First-principles data

## Nb1 Rh1 (space group P4/mmm), +3.6% shear strain between [100] and [001]
HSE06 hybrid DFT results
density of states within about 0.2 eV of the Fermi level: 0.681 states/eV per atom
mean Fermi velocity: 7.192 10⁵ m/s
energy relative to the unstrained cell: 7.588 meV/atom
shear stress: 4.258 GPa

## Co2 Fe1 Ga1 (space group Fm-3m), +1.6% biaxial strain in the (001) plane
r2SCAN meta-GGA results
density of states within about 0.2 eV of the Fermi level: 0.442 states/eV per atom
mean Fermi velocity: 4.558 10⁵ m/s
spin polarisation near the Fermi level: -16.98 %
largest spin moment on one atom: 2.974 μB
energy relative to the unstrained cell: 4.834 meV/atom
mean in-plane stress, positive in tension: 3.913 GPa